Simulation summary

[r2SCAN+rVV10 with HSE06 band edges] GeO₂ (101̄1) [P3₁21]/Ca₃BiN (110) [Pm3̄m] heterojunction: valence band discontinuity ΔE_v (positive if higher in GeO₂) = -3.96 eV, conduction band discontinuity ΔE_c (positive if higher in GeO₂) = 0.77 eV
[r2SCAN+rVV10 with HSE06 band edges] La₄O₄Se₃ (010) [Amm2]/Rb₂CaH₄ (001) [I4/mmm] heterojunction: valence band discontinuity ΔE_v (positive if higher in La₄O₄Se₃) = 0.55 eV, conduction band discontinuity ΔE_c (positive if higher in La₄O₄Se₃) = -1.65 eV
[r2SCAN+rVV10 with HSE06 band edges] P63/mmc GaSe(0001) on Cmcm Ta3N5(001): valence band discontinuity ΔE_v (positive if higher in GaSe) = -0.63 eV, conduction band discontinuity ΔE_c (positive if higher in GaSe) = -1.07 eV
[r2SCAN+rVV10 with HSE06 band edges] InSe (0001) [P6₃/mmc]/CuAlSe₂ (110) [I4̄2d] heterojunction: valence band discontinuity ΔE_v (positive if higher in InSe) = 0.43 eV, conduction band discontinuity ΔE_c (positive if higher in InSe) = -0.75 eV
[r2SCAN+rVV10 with HSE06 band edges] CdSe (101̄0) [P6₃mc]/SiC (110) [F4̄3m] heterojunction: valence band discontinuity ΔE_v (positive if higher in CdSe) = 0.82 eV, conduction band discontinuity ΔE_c (positive if higher in CdSe) = 0.05 eV
[r2SCAN+rVV10 with HSE06 band edges] I-42d CuAlTe2(110) on F-43m CdSe(110): valence band discontinuity ΔE_v (positive if higher in CuAlTe₂) = 0.88 eV, conduction band discontinuity ΔE_c (positive if higher in CuAlTe₂) = 1.60 eV
[r2SCAN+rVV10 with HSE06 band edges] R-3m B(10-11) on R3m MoS2(0001): valence band discontinuity ΔE_v (positive if higher in B) = 0.57 eV, conduction band discontinuity ΔE_c (positive if higher in B) = 1.21 eV
[r2SCAN+rVV10 with HSE06 band edges] InSb (110) [F4̄3m]/Ag₂MoO₄ (110) [Fd3̄m] heterojunction: valence band discontinuity ΔE_v (positive if higher in InSb) = 2.06 eV, conduction band discontinuity ΔE_c (positive if higher in InSb) = -1.34 eV
[r2SCAN+rVV10 with HSE06 band edges] BaTi₂O₅ (101̄) [C2]/Ge (110) [Fd3̄m] heterojunction: valence band discontinuity ΔE_v (positive if higher in BaTi₂O₅) = -3.17 eV, conduction band discontinuity ΔE_c (positive if higher in BaTi₂O₅) = -0.27 eV
[r2SCAN+rVV10 with HSE06 band edges] Ho₂O₃ (110) [Ia3̄]/SrF₂ (110) [Fm3̄m] heterojunction (remark: 4f levels left out): valence band discontinuity ΔE_v (positive if higher in Ho₂O₃) = 3.15 eV, conduction band discontinuity ΔE_c (positive if higher in Ho₂O₃) = -0.38 eV
[HSE06] CuGaTe₂ (110) [I4̄2d]/CdSe (110) [F4̄3m] heterojunction: valence band discontinuity ΔE_v (positive if higher in CuGaTe₂) = 1.20 eV
[r2SCAN+rVV10 with HSE06 band edges] R-3m KLaTe2(10-11) on R3c LiNbO3(11-20): valence band discontinuity ΔE_v (positive if higher in KLaTe₂) = 3.42 eV, conduction band discontinuity ΔE_c (positive if higher in KLaTe₂) = 0.34 eV